DFT results

Rb3LiTl2I6 [C2/m, no. 12] | r²SCAN+rVV10 | formation energy: -1.29 eV per atom
filled skutterudite ThRu4P12 | r2SCAN | mean Bader charge (Th): 2.05 e | mean Bader charge (Ru): 0.06 e | mean Bader charge (P): -0.19 e
SrNiIrCu [R3m, no. 160] | r2SCAN | elastic constant (C11): 235 GPa | elastic constant (C12): 98.5 GPa | elastic constant (C13): 24.4 GPa | elastic constant (C33): 128 GPa | elastic constant (C44): 14.1 GPa | elastic constant (C14): 7.9 GPa
lithium orthotantalate [P2/c, no. 13] | r2SCAN | distance to the next valence band: 0.00 eV